Q: What does HSEsol give for rhombohedral ZrGe2N4 [R3m, rhombohedral]?
A: The calculated E_g^dir is 2.024 eV.